Simulation summary

| Crystal | System | Theory | Remark | Result |
|---|---|---|---|---|
| a-InGaZnO4 obtained at a quenching rate of 3 K ps⁻¹ | 24 Zn atoms, undefected host, quenched structure no. 3 | r²SCAN | not checked against measurements; a learned potential made the glass | average initial-state Zn 1s binding energy shift of the 18 atoms coordinated by 4 O, relative to the average over all Zn atoms 0.06 eV; average initial-state Zn 1s binding energy shift of the 6 atoms coordinated by 5 O, relative to the average over all Zn atoms -0.18 eV |
| amorphous In-Ga-Zn oxide (In:Ga:Zn = 2:1:1) | 18 Zn atoms, defect-free, quenched sample 1 | r²SCAN | not checked against measurements; a learned potential made the glass | average initial-state Zn 1s binding energy shift of the 13 atoms coordinated by 4 O, relative to the average over all Zn atoms -0.01 eV; average initial-state Zn 1s binding energy shift of the 4 atoms coordinated by 5 O, relative to the average over all Zn atoms -0.08 eV |
| amorphous multicomponent oxide with In, Ga and Zn cations in a mole ratio of 2:1:3 | 36 Zn atoms, undefected host, quenched structure no. 1 | r²SCAN | not checked against measurements; a learned potential made the glass | average initial-state Zn 1s binding energy shift of the 30 atoms coordinated by 4 O, relative to the average over all Zn atoms 0.00 eV; average initial-state Zn 1s binding energy shift of the 4 atoms coordinated by 5 O, relative to the average over all Zn atoms -0.51 eV |
| amorphous In-Ga-Zn oxide (In:Ga:Zn = 1:3:2) | 24 Zn atoms, defect-free, quenched sample 3 | r²SCAN | not checked against measurements; a learned potential made the glass | average initial-state Zn 1s binding energy shift of the 15 atoms coordinated by 4 O, relative to the average over all Zn atoms -0.01 eV; average initial-state Zn 1s binding energy shift of the 7 atoms coordinated by 5 O, relative to the average over all Zn atoms -0.15 eV |